Simulation summary

When gaseous AsOI2 (name: diiodooxoarsenic) is calculated with ωB97M-V//ωB97X-D3(BJ), the I 5p AO contribution to the ionized MO (vertical ionization) is 49 %, the O 2p AO contribution to the ionized MO (vertical ionization) is 18 %, the As 4p AO contribution to the ionized MO (vertical ionization) is 18 %, the As 4s AO contribution to the ionized MO (vertical ionization) is 12 % and the r$_{rms}$ of the orbital vacated on vertical ionisation is 2.3 Å.
We ran ωB97M-V//ωB97X-D3(BJ) on gaseous IBr (name: iodine monobromide) and found that its I 5p AO contribution to the ionized MO (vertical ionization) is 71 %, its Br 4p AO contribution to the ionized MO (vertical ionization) is 29 % and its r$_{rms}$ of the orbital vacated on vertical ionisation is 1.8 Å.
We ran ωB97M-V//ωB97X-D3(BJ) on gaseous PO2I (name: iododioxophosphorus) and found that its I 5p AO contribution to the ionized MO (vertical ionization) is 87 %, its O 2p AO contribution to the ionized MO (vertical ionization) is 12 % and its r$_{rms}$ of the orbital vacated on vertical ionisation is 1.7 Å.